1. HgAuZr4C2 [P-6m2]: PET-OMAD-S (machine-learned potential) E_f -0.74 eV per atom